Task: estimate the r2SCAN+rVV10 result for tetragonal RhPd4Ni4 (space group I4/mmm).
Answer: density of states within about 0.2 eV of the Fermi level 0.984 states/eV per atom, spin polarisation near the Fermi level -74.20 % and largest spin moment on one atom 1.104 μB

Task: estimate the HSE06 hybrid DFT result for cubic ScIrCoSn (space group F-43m).
Answer: density of states within about 0.2 eV of the Fermi level 0.287 states/eV per atom, spin polarisation near the Fermi level 49.03 % and largest spin moment on one atom 1.662 μB

Q: What does r2SCAN+SOC give for monoclinic PtPd5(010) (space group C2/m) (8.2 Å film)?
A: The density of states within about 0.2 eV of the Fermi level is 1.964 states/eV per atom.

Q: What does vdW-DF2 give for tetragonal YMnSiN(100) (space group P4/nmm) (7.2 Å film)?
A: The density of states within about 0.2 eV of the Fermi level is 0.617 states/eV per atom, the spin polarisation near the Fermi level is -16.91 % and the largest spin moment on one atom is 2.367 μB.

Task: estimate the TM result for the (001) surface of CaPt4Ge2 (space group P42/mnm) (9.8 Å film) (remark: doubtful).
Answer: density of states within about 0.2 eV of the Fermi level 0.432 states/eV per atom

Task: estimate the r2SCAN+SOC result for hexagonal Hf6AlAs2 (space group P-62m).
Answer: density of states within about 0.2 eV of the Fermi level 0.264 states/eV per atom

Q: What does HSE12s give for monoclinic TiNbSi4(100) (space group C2/m) (13.6 Å film)?
A: The density of states within about 0.2 eV of the Fermi level is 0.454 states/eV per atom.

Q: What does DFT-LDA give for a (110) film of WRu3Al2 (about 8 Å thick ({110} on the underlying cubic axes))?
A: The density of states within about 0.2 eV of the Fermi level is 0.680 states/eV per atom.

Task: estimate the r2SCAN+SOC result for rhombohedral AgCrTe2(10-10) (space group R-3m) (3.4 Å film).
Answer: density of states within about 0.2 eV of the Fermi level 0.543 states/eV per atom, largest spin moment on one atom 3.732 μB and largest orbital moment on one atom, in size 0.017 μB

Task: estimate the r2SCAN meta-GGA result for tetragonal LaTiAlGe2(100) (space group I-4m2) (8.1 Å film).
Answer: density of states within about 0.2 eV of the Fermi level 0.731 states/eV per atom

Task: estimate the vdW-DF3-opt2 result for rhombohedral Sc2InS(11-20) (space group R3m) (3.5 Å film).
Answer: density of states within about 0.2 eV of the Fermi level 1.133 states/eV per atom

Q: What does SCAN+rVV10 give for a slab model of the (100) surface of TiNb2Ga2 (about 14 Å thick (on the ordered crystal's own axes), with In for the outermost Ga)?
A: The density of states within about 0.2 eV of the Fermi level is 0.670 states/eV per atom, the spin polarisation near the Fermi level is -8.53 % and the largest spin moment on one atom is 0.703 μB.

Task: estimate the DFT-LDA result for FeCo4Ni2 (space group R3m).
Answer: density of states within about 0.2 eV of the Fermi level 1.270 states/eV per atom, spin polarisation near the Fermi level -43.85 % and largest spin moment on one atom 2.072 μB

Task: estimate the r2SCAN meta-GGA result for tetragonal WNi3Zn2(101) (space group P4/mmm) (10.3 Å film).
Answer: density of states within about 0.2 eV of the Fermi level 0.624 states/eV per atom

Q: What does rVV10 give for cubic CrAl12(001) (space group Im-3) (3.7 Å film)?
A: The density of states within about 0.2 eV of the Fermi level is 0.622 states/eV per atom, the spin polarisation near the Fermi level is -25.99 % and the largest spin moment on one atom is 2.661 μB.

Q: What does HISS give for the (110) surface of La8AgCu2 (space group C2/m) (14.8 Å film)?
A: The density of states within about 0.2 eV of the Fermi level is 0.888 states/eV per atom.